compound & symmetry & system & method & remark & result \\
\hline
tetragonal HgPt$_2$Sc & P4/mmm & - & r2SCAN & - & electronic DOS in a window of about ±0.2 eV centered on the Fermi energy 0.442 states/eV per atom; average Fermi velocity 5.670 10⁵ m/s \\
tetragonal PdHfSc$_2$ & P4/mmm & - & MS0 & - & electronic DOS in a window of about ±0.2 eV centered on the Fermi energy 1.078 states/eV per atom; average Fermi velocity 2.990 10⁵ m/s \\
tetragonal AgWHf & P4/nmm & lattice fixed to that of HfTaAg & r2SCAN & - & electronic DOS in a window of about ±0.2 eV centered on the Fermi energy 0.434 states/eV per atom \\
cubic CoV & Pm$\bar{3}$m & - & HSE03 & - & electronic DOS in a window of about ±0.2 eV centered on the Fermi energy 0.307 states/eV per atom; spin polarisation of the electronic states near the Fermi level 57.12 %; maximum spin magnetic moment on a single atom 1.793 Bohr magnetons \\
tetragonal Pb$_2$ZnBa & I4/mmm & uniaxial strain ε = +1.5% along [110] & MS2 & - & electronic DOS in a window of about ±0.2 eV centered on the Fermi energy 0.490 states/eV per atom \\
hexagonal Ti$_3$Se$_2$Te$_4$ & P$\bar{6}$m2 & - & rVV10 & - & electronic DOS in a window of about ±0.2 eV centered on the Fermi energy 0.618 states/eV per atom \\
tetragonal Ga$_5$Ni$_2$Pt$_2$Ru & P4mm & at 2 GPa & HSE06 & - & electronic DOS in a window of about ±0.2 eV centered on the Fermi energy 0.247 states/eV per atom \\
orthorhombic Re$_4$Ta$_3$Si & Pmmm & - & MVS & - & electronic DOS in a window of about ±0.2 eV centered on the Fermi energy 0.453 states/eV per atom \\
monoclinic TiMn$_2$S$_4$ & Cm & +1.6% (001) biaxial strain, out-of-plane dimension fixed & WC & - & electronic DOS in a window of about ±0.2 eV centered on the Fermi energy 0.560 states/eV per atom; spin polarisation of the electronic states near the Fermi level 7.74 %; maximum spin magnetic moment on a single atom 4.317 Bohr magnetons \\
Au7Ag2 & P-31m & - & rSCAN & - & electronic DOS in a window of about ±0.2 eV centered on the Fermi energy 0.241 states/eV per atom \\
tetragonal SnCoAu$_2$ & P4/mmm & - & HSE06 & doubtful: the run may have ended in a false, metastable or unconverged electronic or spin state & electronic DOS in a window of about ±0.2 eV centered on the Fermi energy 0.404 states/eV per atom; spin polarisation of the electronic states near the Fermi level -47.80 %; maximum spin magnetic moment on a single atom 2.341 Bohr magnetons \\
cubic WO$_2$ & Fm$\bar{3}$m & - & LDA+U & - & electronic DOS in a window of about ±0.2 eV centered on the Fermi energy 1.331 states/eV per atom; average Fermi velocity 2.205 10⁵ m/s \\
Au4BSi & C2/m & - & r2SCAN-L & - & electronic DOS in a window of about ±0.2 eV centered on the Fermi energy 0.281 states/eV per atom \\
LaPdIn2Si & I4mm & +3.6% shear strain between [001] and [100] & PBEsol & - & electronic DOS in a window of about ±0.2 eV centered on the Fermi energy 0.296 states/eV per atom; energy difference ΔE with respect to the unstrained lattice 3.998 meV/atom; shear stress 1.632 GPa \\
tetragonal Y$_5$CSe$_4$ & I4/m & - & r2SCAN & - & electronic DOS in a window of about ±0.2 eV centered on the Fermi energy 0.436 states/eV per atom \\
monoclinic Sn$_3$InPd$_2$Ca$_2$ & Cm & - & PBEsol & - & electronic DOS in a window of about ±0.2 eV centered on the Fermi energy 0.382 states/eV per atom \\
tetragonal GaCu$_2$Mn & P4/mmm & - & WC & not the ground state & electronic DOS in a window of about ±0.2 eV centered on the Fermi energy 0.717 states/eV per atom; average Fermi velocity 3.657 10⁵ m/s; spin polarisation of the electronic states near the Fermi level -40.37 %; maximum spin magnetic moment on a single atom 2.990 Bohr magnetons \\
tetragonal Nb$_3$HfN$_2$ & P4mm & lattice fixed to that of HfW$_3$N$_2$ & optB86b-vdW & - & electronic DOS in a window of about ±0.2 eV centered on the Fermi energy 0.602 states/eV per atom \\
rhombohedral Cu$_4$W & R$\bar{3}$m & - & r2SCAN & - & electronic DOS in a window of about ±0.2 eV centered on the Fermi energy 0.427 states/eV per atom; single-crystal elastic constant C11 235.7 GPa; single-crystal elastic constant C12 222.2 GPa; single-crystal elastic constant C13 107.2 GPa; single-crystal elastic constant C33 296.1 GPa; single-crystal elastic constant C44 59.30 GPa \\
Hf2VS6 & R-3 & at 2 GPa & rev-vdW-DF2 & doubtful & electronic DOS in a window of about ±0.2 eV centered on the Fermi energy 0.482 states/eV per atom \\
monoclinic Sn$_2$Cd$_3$Se$_2$Te$_3$ & C2/m & - & r2SCAN+SOC & - & electronic DOS in a window of about ±0.2 eV centered on the Fermi energy 0.086 states/eV per atom \\
monoclinic ZrVS$_2$Se$_2$ & C2/m & - & PBEsol+SOC & - & electronic DOS in a window of about ±0.2 eV centered on the Fermi energy 0.622 states/eV per atom; maximum spin magnetic moment on a single atom 1.100 Bohr magnetons; largest orbital moment magnitude on any atom 0.026 Bohr magnetons \\
cubic AlCo$_7$ & Fm$\bar{3}$m & -0.8% equibiaxial strain in (001) & PBEsol & - & electronic DOS in a window of about ±0.2 eV centered on the Fermi energy 1.335 states/eV per atom; spin polarisation of the electronic states near the Fermi level -62.04 %; maximum spin magnetic moment on a single atom 1.482 Bohr magnetons; energy difference ΔE with respect to the unstrained lattice 1.148 meV/atom; average in-plane normal stress (+ tensile, − compressive) -1.968 GPa \\
cubic CuPt & Pm$\bar{3}$m & - & LDA & - & electronic DOS in a window of about ±0.2 eV centered on the Fermi energy 1.275 states/eV per atom; average Fermi velocity 2.894 10⁵ m/s \\
Ni$_3$Mg$_2$Si Laves phase & - & - & r2SCAN & - & electronic DOS in a window of about ±0.2 eV centered on the Fermi energy 0.375 states/eV per atom \\
monoclinic MoOBr$_2$ & C2/m & +3.6% (100) biaxial strain, out-of-plane dimension fixed & LDA & - & electronic DOS in a window of about ±0.2 eV centered on the Fermi energy 0.417 states/eV per atom; energy difference ΔE with respect to the unstrained lattice 47.39 meV/atom; average in-plane normal stress (+ tensile, − compressive) 9.381 GPa \\
CsPtF6 & R-3m & -2% uniaxial strain along [1-100] & WC & doubtful: the cells may differ in a second way, such as a distortion that only some of them made, so their differences needn't come from the stated change & electronic DOS in a window of about ±0.2 eV centered on the Fermi energy 1.449 states/eV per atom; energy difference ΔE with respect to the unstrained lattice -2.602 meV/atom; tension-positive uniaxial stress -0.355 GPa \\
TaVW2 & Fm-3m & - & SCAN & - & electronic DOS in a window of about ±0.2 eV centered on the Fermi energy 0.755 states/eV per atom; average Fermi velocity 6.177 10⁵ m/s \\
hexagonal TaZr$_5$ & P$\bar{6}$2m & - & LDA & - & electronic DOS in a window of about ±0.2 eV centered on the Fermi energy 1.420 states/eV per atom \\
tetragonal Pd$_2$PtCd & P4/mmm & - & MS-PBEl & - & electronic DOS in a window of about ±0.2 eV centered on the Fermi energy 0.933 states/eV per atom; average Fermi velocity 3.949 10⁵ m/s \\
trigonal V$_6$O & P$\bar{3}$1m & - & PBEsol & - & electronic DOS in a window of about ±0.2 eV centered on the Fermi energy 1.404 states/eV per atom \\
monoclinic Sn$_2$Cu$_2$AgAu$_2$ & C2/m & - & LDA & doubtful & electronic DOS in a window of about ±0.2 eV centered on the Fermi energy 0.312 states/eV per atom \\